Simulation summary

DFT (LDA) run on Nb3VO8 (Pm) (remark: doubtful: it includes the strain energy of another functional's geometry) finished: VO2–NbO2 mixing energy (Pnma endmembers as reference) = 2.557 meV atom⁻¹